B1 CsI, (110) surface plane, 13.5-Å-thick slab by PBEsol => ionization energy 5.14 eV; vs expt.: CsI (Pm-3m): ionisation energy = 6.45 eV (photoelectric threshold)
TiB (titanium boride) (space group Pnma, #62) by r2SCAN => N(E) within ~0.4 eV of EF 0.487 states/eV per atom
ZrPtSi2 (space group Pmn21), (100) surface, 8.2 Å film by PW91 => WF 4.02 eV
ordered Ga0.5Al0.5Sb (space group P3m1, #156), neutral vacant Ga site (Va_{Ga}) (site 2 of 3), 36-atom supercell by PBEsol => theoretical ε(lowest unoccupied) − ε(highest occupied) 0.000 eV